Calculated properties

With transition-state theory on RPBE//r²SCAN+rVV10, we obtain for the reaction PH3(g) + Cl* → PH2* + HCl(g) (exchange with a surface group; the molecule's H atom bonds to the surface group's Cl atom, and the rest of the molecule stays on the surface) at a surface Ga atom on otherwise clean GaP(110) (a neighbouring P bears H, 1.25 nm² cell) (remark: not checked against measurements; the barrier may be largely the molecule's release from another site; the saddle may be that of another motion) a log10 of the gas-surface reaction rate per available site (s⁻¹) at a reactant partial pressure of 1 Torr and 400 °C of -5.4, a log10 of the gas-surface reaction rate per available site (s⁻¹) at a reactant partial pressure of 1 Torr and 550 °C of -3.9, a log10 of the gas-surface reaction rate per available site (s⁻¹) at a reactant partial pressure of 1 Torr and 700 °C of -2.8, a decadic logarithm of the unimolecular rate constant (s⁻¹) for reaction of the adsorbed complex at 400 °C of 2.7, a decadic logarithm of the unimolecular rate constant (s⁻¹) for reaction of the adsorbed complex at 550 °C of 4.6 and a decadic logarithm of the unimolecular rate constant (s⁻¹) for reaction of the adsorbed complex at 700 °C of 6.0.
Calculations on InP (F-43m) with Ca on 3.12% of the In sites (6.1×10²⁰ cm⁻³) (periodic array of neutral dopants, at the undoped r2SCAN+rVV10 lattice, no spin-orbit coupling) with LAK on r²SCAN geometries (remark: not checked against measurements) yield an E<sub>VBM</sub> − E<sub>F</sub> (pristine host, rigid bands, equal hole concentration) of 0.166 eV and an electronic density of states at E<sub>F</sub> from the undoped band structure, held rigid with the same number of valence band holes of 5.7e+21 per eV per cm³.
With r²SCAN on HSE06 geometries, we obtain for Y<sub>La</sub>-Va<sub>O</sub> in hexagonal La<sub>2</sub>O<sub>3</sub> (space group P-3m1) (charge +1, spin 1/2, on the O site with 6 La at a mean 2.73 Å, about Cs symmetry, nucleus: Y with 6 O at 2.19 to 2.61 Å, part of the defect, 3.97 Å from the atom with the most spin) (remark: the isotropic part lacks core polarization) a ⁸⁹Y Fermi contact coupling a<sub>iso</sub> of -18.7 MHz and an anisotropic ⁸⁹Y hyperfine parameter b (A∥ = a + 2b) of -2.96 MHz.
With PBEsol on HSE06 geometries, we obtain for F<sub>O</sub>-Mg<sub>Al</sub> in alpha-Al<sub>2</sub>O<sub>3</sub> (charge -1, spin 1/2, about C1 symmetry, nucleus: Al with 5 O at 1.83 to 2.04 Å, with the most spin) (remark: this charge is never the stable one; the isotropic part lacks core polarization) an isotropic ²⁷Al HFCC of 715 MHz and a ²⁷Al anisotropic hyperfine constant b (A∥ = a + 2b) of 22.0 MHz.
With DFT-r2SCAN, we obtain for a Zn atom (bonded to 4 O; 2.92 Å from the defect) at an O vacancy with one H 3.2 Å away (charge -1; as H on metal; the missing O was bonded to 4 Zn; the metals nearest to the vacant site are Zn at 1.5 Å, Zn at 1.6 Å, Zn at 2.0 Å, Zn at 2.7 Å and Zn at 3.2 Å) in amorphous indium-zinc oxide (1:3 In:Zn) (remark: such values missed their lab check; a learned potential made the glass; it may ionize in a larger cell; metals trap two of the electrons, and in HSE06 such forms are almost never as stable as charge +1) a QCC C_Q for Zn-67 of 17.3 MHz and a η (EFG) of 0.68.
Calculations on the aqueous conversion of [VO2(C2H5NO2)2(H2O)]⁺ (trigonal bipyramidal, singlet, ligand bound by 2 carboxyl O, protonated at amine N ×2) to [VO2(C2H5NO2)2]⁺ (tetrahedral, singlet, ligand bound by 2 carboxyl O, protonated at amine N ×2) (balanced by liquid water; ligand, in any protonation state: glycinate) with PBE0-D3(BJ)/SMD//B3LYP-D4 with no outer waters (remark: not checked against measurements) yield a standard ΔG at 25 °C of -9.3 kJ mol⁻¹.
With r²SCAN on HSE06 geometries, we obtain for Mg<sub>Hf</sub>-Nb<sub>Hf</sub> in monoclinic HfO<sub>2</sub> (charge 0, spin 1/2, about C1 symmetry, nucleus: O with 2 Hf at 2.00 to 2.01 Å and 1 Mg at 2.11 Å, 2.72 Å from the atom with the most spin) (remark: this charge is never the stable one; in a test radical the isotropic part was over 25% off the all-electron value) a ¹⁷O A<sub>iso</sub> of -11.1 MHz and a ¹⁷O dipolar hyperfine coupling T (A∥ = a<sub>iso</sub> + 2T) of -10.8 MHz.
Calculations on the ligand transfer F* + Hacac → acac* + HF, which hands acac to a top Al atom (originally bonded to 5 F) on α-AlF3(01-12) at its fivefold site (1.92 nm² cell) with RPBE//r²SCAN+rVV10 (remark: not checked against measurements) yield an E<sub>ads</sub> before reaction (negative = bound) of -0.99 eV and a reaction energy from the separated reactants to the separated products of -0.22 eV.
Calculations on vanadium at the Ga position in β-Ga<sub>2</sub>O<sub>3</sub> (space group C2/m) (on the Ga site with 6 O neighbours at a mean 2.00 Å, net spin 0 μB at charge +2 and 1 μB at charge +1, in a metastable form at charge +2) with DFT-r2SCAN (remark: such barriers missed their lab check, and real ones can be far lower) yield a Marcus activation energy for electron capture by the defect in charge state +2 of 0.50 eV.
Calculations on sulfur interstitial in the subsurface region of ZrSi<sub>2</sub>(021) (Si-terminated) (axes c < a < b, 1.6 S atoms/nm², most stable site up to 2.58 Å deep) with rev-vdW-DF2 (remark: metastable, as a structure with a displaced host atom lies over 1 eV lower) yield a lowest of the three vibrational frequencies of S (host atoms fixed) of 158 cm-1, a second lowest of the three S normal-mode frequencies in a rigid host of 308 cm-1 and a highest of the three vibrational frequencies of S (host atoms fixed) of 473 cm-1.
Calculations on N on O's site next to Sc on Hf's site in HfZrO4 (space group Pc) (polar orthorhombic phase, Hf and Zr in alternate (001) planes, charge +3, spin 1/2, on the O site with 2 Hf and 1 Zr at a mean 2.11 Å, about C1 symmetry, nucleus: N with 2 O at 1.34 to 1.35 Å, 1 Sc at 2.29 Å and 1 Hf at 2.30 Å, part of the defect and with the most spin) with r²SCAN on HSE06 geometries (remark: in a test radical the isotropic part was over 25% off the all-electron value) yield a ¹⁴N isotropic hyperfine coupling constant of 45.3 MHz and an axial part b of the ¹⁴N hyperfine interaction (A∥ = a<sub>iso</sub> + 2b) of 34.6 MHz.
With HSE06 + one-dimensional multiphonon theory, we obtain for In<sub>Ga</sub>-Va<sub>Ga</sub> in wurtzite GaN (space group P6<sub>3</sub>mc) (net spin 2 μB at charge -1 and 1 μB at charge -2, in a metastable form at charge -2) (remark: the carrier changes its orbital on the way; from an extrapolated curve; other routes probably dominate; such values missed their lab check badly, and real capture can be far faster) a direct nonradiative multiphonon electron capture cross section at room temperature, initial charge state -1 of 1.4e-21 cm², a direct nonradiative multiphonon electron capture cross section at T = 150 K, initial charge state -1 of 2e-22 cm², a direct nonradiative multiphonon electron capture cross section at T = 450 K, initial charge state -1 of 5.3e-21 cm², an electron capture coefficient C<sub>n</sub> at room temperature by direct multiphonon capture, initial charge state -1 of 3.6e-14 cm³/s, an E<sub>a</sub> of the electron capture cross section around 300 K, defect initially in charge state -1 of 0.08 eV and a direct MPE hole capture cross section at room temperature (initial charge -2) of 1.6e-21 cm².
Calculations on an O atom (bonded to 2 In and 1 Ga; 2.57 Å from the defect) at interstitial H (charge +1; as a hydroxyl; nearest metals Ga at 2.4 Å, In at 2.6 Å, Ga at 2.9 Å, In at 2.9 Å and In at 3.1 Å) in amorphous In-Ga oxide (In:Ga = 2:1) with HSE06 on r²SCAN geometries (remark: such values missed their lab check; a learned potential made the glass) yield a C_Q (e²qQ/h) of ¹⁷O of 4.52 MHz.
Calculations on Si on C's site next to a vacancy of C in C (space group Fd-3m) (net spin 2 μB at charge 0 and 1 μB at charge -1) with DFT-HSE06 (remark: such values missed their lab check) yield an E(q = 0, R<sub>eq</sub> of q = -1) − E(q = 0, R<sub>eq</sub> of q = 0) of 0.09 eV, an electron–phonon coupling strength (Huang–Rhys factor) in charge state 0, from the geometry of charge state -1 of 1.7, an effective harmonic phonon energy of the q = 0 potential energy curve in the 0/-1 configuration coordinate diagram of 52 meV, an E(q = -1, R<sub>eq</sub> of q = 0) − E(q = -1, R<sub>eq</sub> of q = -1) of 0.14 eV, an electron–phonon coupling strength (Huang–Rhys factor) in charge state -1, from the geometry of charge state 0 of 2.1 and an effective harmonic phonon energy of the q = -1 potential energy curve in the 0/-1 configuration coordinate diagram of 66 meV.
Calculations on a surface O atom (bonded to Si; accepting 3 H bonds from N; level with the adsorbate-free surface's top heavy atom) beside reacted Ta(NtBu)(NEt2)3 (turned into C16H40N4Ta (with H from the slab, with no bond to the surface)) on β-Si<sub>3</sub>N<sub>4</sub>(0001) termination carrying 6.0 OH + 6.0 NH per nm² (coverage 0.67 per nm²) with r²SCAN ΔSCF on r²SCAN+rVV10 geometries (remark: its lab check passed, but had no case like this; the surface is metastable, as it has a lower form; other products may be lower) yield an O 1s BE (vs. E<sub>vac</sub> of the adsorbate-free surface, one-point calibration to experiment) of 535.06 eV.
Calculations on interstitial H in amorphous In-Ti oxide (In:Ti = 5:1) (155-atom sample no. 6, Fermi level at the conduction band minimum, against ½H2) with HSE06 (relaxed in HSE06) (remark: a learned potential made the glass; not checked against measurements) yield an E<sub>form</sub> (q = +1, most stable site) of -1.17 eV and a minimum E<sub>form</sub> over sites (q = -1, non-hydride structures omitted at q = -1) of 0.75 eV.
With HSE06 ΔSCF on r²SCAN geometries, we obtain for an O atom (neighbours In at 2.05 Å (which has 4 O), In at 2.20 Å (6 O), In at 2.45 Å (6 O), In at 2.49 Å (6 O); 2.19 Å from the defect) at an O vacancy (charge +2; the missing O was bonded to 2 In and 2 Zn; nearest metals In at 2.2 Å, Zn at 2.2 Å, In at 2.3 Å, Zn at 2.8 Å and Zn at 3.4 Å) in amorphous indium-zinc oxide (1:2 In:Zn) (remark: not checked against measurements; a learned potential made the glass; without the cell's charged background, about 0.2 eV higher per unit of positive charge) an oxygen 1s core-level binding energy minus its mean value in the film without defects of 0.28 eV.
With DFT-PBEsol, we obtain for H diffusion along the coherent interface of Ir(111) with Ru(0001) (matched at 1:1 surface cells, rotated by 0°, Ru strained by 0.5% and 0.5%) (remark: the same calculation in r2SCAN missed its lab check; an idealized interface; the defect probably lies lower away from the interface) a segregation energy referenced to the solute's lowest-energy site in bulk Ir (negative values favor segregation) of -0.35 eV.
With DD-RSH-CAM, we obtain for the point defect Rh<sub>Mo</sub> in 3R-MoS<sub>2</sub> an emission linewidth at room temperature for electron capture by the 0 charge state of 0.18 eV.
Calculations on BP (F-43m) with O on 6.25% of the P sites (2.7×10²¹ cm⁻³) (periodic array of neutral dopants, at the undoped r2SCAN lattice, site symmetry 3m, no spin-orbit coupling) with LAK on r²SCAN geometries (remark: not checked against measurements) yield a doping-induced shift of the lowest level of the split conduction band edge (minority spin) of -0.128 eV, a spectral weight of the lowest level of the split conduction band edge (minority spin) of 60 %, a dopant-induced shift ΔE of the second-lowest sublevel of the minority-spin conduction-band edge of 0.573 eV and a minority-spin spectral weight of the second-lowest level of the split conduction band edge of 33 %.
With DFT-PBEsol, we obtain for Ar substituting for W at a ⟨100⟩ edge dislocation in cubic W (space group Im-3m) (Burgers vector ⟨100⟩, line along ⟨011⟩, glide plane (011), one defect per 8.9 Å of line) (remark: the same calculation in r2SCAN missed its lab check) a defect–dislocation interaction energy, with attraction counted as positive of 3.78 eV.
Calculations on the reaction Ni(Cp)* → Ni* + (Cp)* on Al-terminated Ni2Al3(10-11) with harmonic transition-state theory on rev-vdW-DF2 (remark: this method missed its lab check on barriers; a much lower path may exist) yield a decadic logarithm of the forward rate coefficient in s⁻¹ at 200 °C of -2.2, a decadic logarithm of the forward rate coefficient in s⁻¹ at 300 °C of 0.2, a decadic logarithm of the forward rate coefficient in s⁻¹ at 400 °C of 1.9 and a base-10 logarithm of the per-site reverse rate constant in s⁻¹ at 300 °C and unit coverages of 6.9.
Calculations on an O atom (bonded to 1 In and 2 Ga; 3.02 Å from the defect) at an O vacancy (charge +2; the missing O was bonded to 2 In, 1 Ga and 1 Zn; nearest metals Zn at 2.0 Å, Ga at 2.5 Å, In at 2.6 Å, In at 2.7 Å and Ga at 2.8 Å) in amorphous phase of In-Ga-Zn-O with 2:1:2 cation stoichiometry with DFT-r2SCAN (remark: not checked against measurements; a learned potential made the glass; without the cell's charged background, about 0.2 eV higher per unit of positive charge; with the core hole its sign may differ) yield a ΔE<sub>B</sub>(O 1s, initial state) with respect to the pristine-film O average of 0.33 eV and a change in the atom's initial-state O 1s binding energy on introducing the defect of 0.09 eV.
With harmonic transition-state theory on optB88-vdW//rev-vdW-DF2, we obtain for the reaction Ir(C2H4)2(Cp)* + H* → Ir(C2H4)2* + CpH* on Si-terminated IrSi(011) (axes b < a < c) (remark: the same calculation in rev-vdW-DF2 missed its lab check on barriers; the path may rise further; the barrier may be far too high, as the path may not begin at the reactant's lowest pose; only an estimate, as no saddle converged) a log10(k<sub>f</sub>/s⁻¹) at 200 °C, per site at unit coverages of -0.7, a log10(k<sub>f</sub>/s⁻¹) at 300 °C, per site at unit coverages of 2.1, a log10(k<sub>f</sub>/s⁻¹) at 400 °C, per site at unit coverages of 4.0 and a base-10 logarithm of the per-site reverse rate constant in s⁻¹ at 300 °C and unit coverages of -12.8.